First-principles data

## amorphous Ir45Ta55 with one Ir atom replaced by In, mean over sites
PBEsol on r2SCAN geometries results
remark: not checked against measurements; a learned potential made the glass; only 2 sites gave a value
energy of substitution with In and Ir chemical potentials taken from the bulk elements: 1.52 eV

## the aqueous cleavage of the Ti-O bond of TiF3-OTi(OH)3 (a cluster model of TiO2) by OH⁻, 3 further explicit waters, etchant at 1 mol/L, hydrolysis
ωB97M-V/C-PCM//B3LYP-D4 results
remark: this method missed its lab check; the change with temperature is unreliable; rough, as its top isn't a saddle; the metal has fewer neighbors than in many solids, so may react far more easily than its film; the metal may hold too few waters; ωB97M-V's barriers on metals are below measured ones; forms with a further bridge, which can be much lower, were left out
common logarithm of the transition-state theory (TST) rate per bond per second in 1 molar etchant at 80 °C: 6.6

## polar o-phase (Pca21) HfO2 (111) film with 10 layers of metal ions and vacuum on both sides, polar axis c, with 1 × (F⁻ added on the positive face and O replaced by F on the negative face) per 45 Å² cell
one-shot HSE06 on r2SCAN+rVV10 orbitals and geometries results
remark: not checked against measurements
specific surface energy (mean of both faces, relative to the crystal and free HF and H2O at 0 K): 0.8 J m⁻²
E_rel w.r.t. bulk monoclinic P21/c, HF(g) and H2O(g) at 0 K: 182.1 meV per cation
total energy of the corresponding bulk phase relative to the bulk m-phase (P21/c): 71.9 meV per cation
ΔE per added surface charge pair vs. the bare slab (HF consumed, H2O released, ΔE < 0 is favorable): -4.092 eV
ionisation potential shift relative to the clean slab (measured from the bulk valence band maximum, averaged over the two faces): 0.20 eV

## polar orthorhombic (Pca21) ZrO2 with Zn on 3.12% of the cation sites and compensating vacancies on 1.56% of the O sites, (001) film at +2% biaxial strain, one quasi-random Zr31ZnO63 cell, lowest unconstrained path found for polarization reversal in 32 formula units
HSE06 on r2SCAN+rVV10 geometries results
calculated band-gap energy (at the transition state): 5.2 eV

## intermediate in the aqueous cleavage of the Si-O bond of Si(CH3)2(OH)-OSi(OH)3 (a cluster model of a low-k organosilicate) by two HF, 3 further explicit waters, etchant at 1 mol/L, its parts already together, associative path; at this point: adduct
ωB97M-V/SMD//B3LYP-D4 results
Wiberg bond order (WBO) of the silicon–oxygen bond to the leaving group: 0.72
IAO charge on the central Si atom: 1.70 e
intrinsic atomic orbital (IAO) charge of the departing oxygen: -1.00 e
Wiberg bond order of the new Si–F bond: 0.41

## transition state of the gas-phase protolysis Ru(dmpd)2 + N2H4 → Ru(NH2NH)(dmpd) + Hdmpd, singlet path; Hdmpd: 2,4-dimethyl-1,3-pentadiene, dmpd: 2,4-dimethylpentadienyl
ωB97X-D3(BJ) results
length of the breaking Ru–C bond: 2.13 Å
Ru-C Mayer bond order (breaking bond): 1.85
length of the breaking H–N bond: 1.44 Å
H-N Mayer bond order (breaking bond): 0.31
r(Ru–N) for the bond being formed: 2.05 Å
MBO of the forming Ru–N bond: 0.70

## bcc Fe, substitutional chromium atom (Cr(Fe))
RPBE results
remark: this method missed its lab check
one third of the trace of the isotropic elastic dipole tensor, Tr(P)/3 (positive if the defect expands the lattice): 3.6 eV

## m-ZrO2, niobium–lanthanum complex (Nb(Zr)–La(Zr)), charge -1, spin 1/2, about C1 symmetry, nucleus: O with 1 Nb at 2.15 Å and 3 Zr at 2.16 to 2.27 Å, 2.15 Å from the atom with the most spin
r2SCAN on HSE06 geometries results
remark: in a test radical the isotropic part was over 25% off the all-electron value
isotropic hyperfine parameter a for ¹⁷O: -1.23 MHz
uniaxial hyperfine constant b of the oxygen-17 nucleus (A∥ = a + 2b): -2.95 MHz

## h-BN, boron on the nitrogen site (B(N)), at the measured lattice, charge +1, spin 1/2, about C1 symmetry, nucleus: B with 3 B at 1.69 to 1.83 Å and 1 N at 1.77 Å, part of the defect and with the most spin
HSE06 results
remark: the state is in doubt; in a test radical the isotropic part was over 25% off the all-electron value
smallest-magnitude principal value of the ¹¹B hyperfine tensor: -20.4 MHz
intermediate-magnitude principal value of A(¹¹B): -20.8 MHz
¹¹B principal hyperfine component A_zz (largest in magnitude): 79.5 MHz
core-polarization contribution to the ¹¹B isotropic hyperfine coupling constant: -43.1 MHz

## Ni substituting for Al at the coincidence interface of Al3Sc(111) with O-terminated α-quartz SiO2(0001), substituting for Al 3.0 Å from the interface plane, one solute atom per 0.87 nm², matched at 3:4 surface cells, rotated by 30°, SiO2 strained by 1.7% and 1.7%
r2SCAN results
remark: not checked against measurements; an idealized interface, with no sites tried inside the SiO2; the partner has distorted; a lower structure may exist
bulk-to-segregation-site energy difference for the solute, substitutional in bulk Al3Sc as reference (negative = exothermic segregation): -0.17 eV

## reaction Sc(N(CH3)2)3(g) + SiH4(g) → ScSi(s) + CH3NCH2(g) + 2 HCN(g) + 7/2 H2(g) + 2 CH4(g)
optB88-vdW//rev-vdW-DF2 results
remark: this method missed its lab check, putting depositions too far uphill
electronic reaction energy ΔE_r: 2.88 eV
ΔG at 200 °C with each gas at 1 bar: -1.90 eV
ΔG at 300 °C with each gas at 1 bar: -2.75 eV
ΔG at 400 °C with each gas at 1 bar: -3.61 eV

## Cl2-induced oxidation in water of the In–As linkage in an In(OH)2(H2O)–AsH2 cluster representing InAs, 3 further explicit waters, etchant at 1 mol/L, multistep oxidation
ωB97M-V/C-PCM//B3LYP-D4 results
remark: this method missed its lab check; no saddle was found, so a constrained structure stands in for it; in ωB97M-V/SMD it lies below a neighboring minimum, so is no barrier from that side; includes the metal's uptake of water; the metal may hold too few waters
Gibbs energy of the first transition state relative to the separated reactants (In-Cl forms, As-Cl forms and Cl-Cl breaks, 25 °C): -10.2 kJ/mol

## reaction CHCHC* → CHC* + CH* on Ni-terminated δ-Ni2Si(100) (axes b < a < c) precovered with 15.3 Si per nm², 1.05 nm² cell
harmonic transition-state theory on r2SCAN+rVV10//rev-vdW-DF2 results
remark: the same calculation in rev-vdW-DF2 missed its lab check on clean surfaces' barriers; the surface itself rearranges
log10(k_f/s⁻¹) at 200 °C: -9.8
log10(k_f/s⁻¹) at 300 °C: -5.8
log10(k_f/s⁻¹) at 400 °C: -2.9
log10(k_rev/s⁻¹) at 300 °C, per site at unit coverages: -7.3

## single Zr adatom on clean TaC(100)
rev-vdW-DF2 results
remark: the same calculation in r2SCAN+rVV10 missed its lab check on barriers
minimum activation energy for surface diffusion by hopping: 0.112 eV

## MgO (Fm-3m), Co on Mg's site, net spin 2 μB at charge +1 and 3 μB at charge 0, in a metastable form at charge +1
DD-r2SCAN results
remark: a lower electronic state was found; the carrier changes its orbital on the way; such barriers missed their lab check, and real ones can be far lower
non-radiative hole-capture barrier by Marcus theory, starting from charge state 0: 0.03 eV

## H-passivated Ge(110), reaction CH3(g) + H* → CH4(g) (abstraction by a radical) at a surface Ge atom, 1.36 nm² cell
RPBE//r2SCAN+rVV10 results
remark: r2SCAN+rVV10 missed its lab check on barriers; no saddle was found
overall energy barrier including desorption (largest rise from any state to a later one): 0.04 eV

## vacant Al site near the interface of SiO2 on both polar faces of Al0.25Ga0.75N, 0.6 Å into the Al0.25Ga0.75N from interface 1, the metal face, (0001), of Al0.25Ga0.75N against SiO2, at a site bonded to 3 N + 1 O
HSE06 results
remark: one site in one model; the defect moves or rebonds away from this site; this method missed its lab check
Fermi-contact term A_iso for N-14, atom of highest spin density, q = +4: 34.2 MHz

## tetragonal phase of ZrO2 (space group P42/nmc) with N and Cl substituted on 1.56% and 1.56% of the anion sites, respectively, stress-free, Zr32O62NCl cell
PBEsol results
remark: not checked against measurements; the tetragonal cell has distorted in this method
short lattice constant of the pseudocubic cell: 5.108 Å
middle pseudocubic lattice parameter: 5.122 Å
length of the longest pseudocubic cell edge: 5.209 Å

## low-cristobalite SiO2 (101) facet carrying trimethylsilyloxy groups at 2.4/nm² and OH at 2.4/nm², N atom (in a molecule with no bond to the surface; bonded to 2 C and Zr; one of 3 alike) of intact adsorbed ZrCp(NMe2)3, coverage 0.61 per nm²
r2SCAN ΔSCF on r2SCAN+rVV10 geometries results
remark: its lab check passed, but had no case like this; one of several forms of this termination
binding energy E_b of the nitrogen 1s level with respect to the vacuum level of the surface without adsorbates (calibrated to one measured line): 402.05 eV

## orthorhombic SrBi2Ta2O9 (Cmc21, #36), phosphorus substitutional on bismuth (P(Bi))
DD-RSH-CAM results
(0/2+) CTL above the VBM: 3.37 eV
(0/2+) CTL below the CBM: 1.06 eV

## single In_ad on bare, dimerized Si(100) (buckled, p(2×2))
transition-state theory on HSE06//r2SCAN+rVV10 with r2SCAN+rVV10's prefactor results
remark: the same calculation in r2SCAN+rVV10 missed its lab check on barriers; may depend on the cell and k-mesh
hopping rate per path in the easiest direction at 25 °C: 2.2e+07 s⁻¹
hopping rate per path in the easiest direction at 100 °C: 2.4e+08 s⁻¹
hopping rate per path in the easiest direction at 250 °C: 3.7e+09 s⁻¹
hopping rate per path in the easiest direction at 400 °C: 1.7e+10 s⁻¹

## AlN(0001) surface with 75% of the surface Al sites terminated by OH and 25% by H2O, band of the Al-O stretch of OH bonded to Al (mixed with the bend of OH bonded to Al; motion of the slab's own bonds; the higher in wavenumber of 2 such; 2 modes per cell), 1.0 nm² cell
PBEsol results
remark: the slab has an unscreened polarization field
harmonic vibrational frequency (intensity-weighted average): 774 cm^-1

## β-ZrF4(100) plus one ZrF4 formula unit, reaction ZrI* + 3 F* → ZrF3I(g) at the added Zr atom (originally bonded to 6 F), 1.54 nm² cell
r2SCAN+rVV10 results
remark: not checked against measurements
desorption energy (E_des) of the etch product: 1.95 eV

## tetragonal SrTiO3 (I4/mcm, #140), molybdenum substitutional on titanium (Mo(Ti)), charge +1, spin 1/2, about C1 symmetry, nucleus: O with 1 Mo at 1.94 Å, 1 Ti at 2.02 Å and 2 Sr at 2.72 to 2.76 Å, 1.94 Å from the atom with the most spin
PBEsol on HSE06 geometries results
remark: some of the distortion may be the host's own
isotropic hyperfine parameter a for ¹⁷O: 1.63 MHz
uniaxial hyperfine constant b of the oxygen-17 nucleus (A∥ = a + 2b): -6.39 MHz
e²qQ/h for ¹⁷O: -1.22 MHz
site spin magnetisation (Voronoi-cell integration): 0.049 electrons